m-hafnium(IV) oxide, W on the Hf site adjacent to La on the Hf site
functional: PBE0
binding energy (positive if they attract) (La_Hf(0) + W_Hf(+2) → La_Hf–W_Hf(+2)): 0.39 eV
binding energy (positive if they attract) (La_Hf(-1) + W_Hf(+2) → La_Hf–W_Hf(+1)): 0.73 eV
binding energy (positive if they attract) (La_Hf(-1) + W_Hf(+1) → La_Hf–W_Hf(0)): 0.42 eV
binding energy (positive if they attract) (La_Hf(-1) + W_Hf(0) → La_Hf–W_Hf(-1)): 0.15 eV
binding energy (positive if they attract) (La_Hf(-1) + W_Hf(-1) → La_Hf–W_Hf(-2)): 0.03 eV